First-principles data

Na5NpO6 (space group C2/m) (+1.5% biaxial strain in the (100) plane) was studied in SOGGA11, where its average electronic part of the relative permittivity equals 2.991 and its orientationally averaged refractive index in the long-wavelength limit equals 1.729.
Cs2PoI6 (space group Fm-3m) was studied in r²SCAN, where its average electronic part of the relative permittivity equals 4.491, its orientationally averaged refractive index in the long-wavelength limit equals 2.119 and its birefringence (n$_{e}$ − n$_{o}$) equals 0.000.
tetragonal HgBa$_{2}$Se$_{2}$F$_{2}$ (space group P-4m2) was studied in PBEsol (remark: doubtful), where its average electronic part of the relative permittivity equals 5.882 and its orientationally averaged refractive index in the long-wavelength limit equals 2.425.
tetragonal MgYAsO (space group P4/nmm) was studied in PBEsol (remark: doubtful), where its average electronic part of the relative permittivity equals 8.902 and its orientationally averaged refractive index in the long-wavelength limit equals 2.984.
Within r2SCAN+D4, triclinic C$_{18}$H$_{4}$F$_{4}$N$_{4}$Te$_{4}$ (space group P-1) (remark: doubtful) is found to have an average electronic part of the relative permittivity of 4.600 and an orientationally averaged refractive index in the long-wavelength limit of 2.145.
Within r²SCAN, Cu2Mo2O7 (space group P-1) (remark: doubtful) is found to have an average electronic part of the relative permittivity of 10.51 and an orientationally averaged refractive index in the long-wavelength limit of 3.242.
Within AK13, C6H6N2OTe2 (space group P21) (remark: doubtful) is found to have an average electronic part of the relative permittivity of 4.792 and an orientationally averaged refractive index in the long-wavelength limit of 2.189.
Within PBEsol, tetragonal Na$_{2}$I$_{3}$BrF$_{2}$ (space group I4mm) (remark: doubtful) is found to have an average electronic part of the relative permittivity of 3.803 and an orientationally averaged refractive index in the long-wavelength limit of 1.950.
Within EV93, monoclinic ordered GeSe$_{0.5}$Te$_{0.5}$ (space group Cm) (remark: doubtful) is found to have an average electronic part of the relative permittivity of 27.73 and an orientationally averaged refractive index in the long-wavelength limit of 5.266.
rhombohedral CdNa$_{4}$As$_{2}$ (space group R-3m) was studied in PBEsol (remark: doubtful), where its average electronic part of the relative permittivity equals 7.001 and its orientationally averaged refractive index in the long-wavelength limit equals 2.646.
trigonal ordered Hg$_{0.25}$Zn$_{0.75}$S (space group P3m1) ((0001) plane strained biaxially by +2%) was studied in PBEsol (remark: doubtful), where its average electronic part of the relative permittivity equals 7.053 and its orientationally averaged refractive index in the long-wavelength limit equals 2.656.
Within PBEsol, tetragonal AlGa$_{2}$BiN$_{4}$ (space group I-4) (remark: doubtful) is found to have an average electronic part of the relative permittivity of 8.496 and an orientationally averaged refractive index in the long-wavelength limit of 2.915.
rock-salt KBr (space group Fm-3m) (under uniaxial strain of -1.5% in the [111] direction) was studied in PBEsol+D3(BJ), where its average electronic part of the relative permittivity equals 2.618, its orientationally averaged refractive index in the long-wavelength limit equals 1.618 and its birefringence (n$_{e}$ − n$_{o}$) equals -0.002. When unstrained KBr (Fm-3m) is measured, the electronic permittivity is 2.35 (290 K) and the refractive index is 1.537 (long-wavelength limit, n infinity).
trigonal Al$_{4}$In$_{2}$As$_{5}$P (space group P3m1) was studied in SOGGA (remark: doubtful), where its average electronic part of the relative permittivity equals 10.69 and its orientationally averaged refractive index in the long-wavelength limit equals 3.269.
orthorhombic Rb$_{2}$I$_{3}$BrF$_{2}$ (space group Amm2) (0% unlike-species pairs, Amm2 ordering) was studied in PBEsol (remark: doubtful), where its average electronic part of the relative permittivity equals 3.934 and its orientationally averaged refractive index in the long-wavelength limit equals 1.983.
monoclinic ordered Mg$_{0.25}$Cd$_{0.25}$Zn$_{0.5}$O (space group Pm) was studied in PBEsol (remark: doubtful: the k-mesh, or the interpolation on it, may be too coarse), where its average electronic part of the relative permittivity equals 5.142.